Computed values

Within HSE06 ΔSCF on r²SCAN geometries, an O atom (of a hydroxyl; neighbours Ga at 1.93 Å (which has 4 O), Ga at 2.05 Å (5 O), In at 2.57 Å (5 O); H at 0.982 Å; 0.98 Å from the defect) at interstitial H (charge +1; as a hydroxyl; nearest metals Ga at 2.3 Å, Ga at 2.5 Å, In at 3.2 Å, Ga at 3.4 Å and In at 3.5 Å) in amorphous InGaZnO4 quenched at 270 K/ps (remark: a learned potential made the glass; includes a lasting rearrangement of the glass; without the cell's charged background, about 0.2 eV higher per unit of positive charge) is found to have an O 1s core-level shift (CLS) from the mean O binding energy in the pristine film of 2.53 eV.

The Li–C complex (Li_i–C_Si) in alpha-quartz silica (charge -1, atom: O with 1 C at 1.36 Å and 1 Si at 1.64 Å, 1.4 Å from the defect) was studied in HSE06 ΔSCF on r²SCAN geometries (remark: such values missed their lab check), where its O 1s core-level shift (CLS) referenced to the ideal bulk crystal equals -0.67 eV.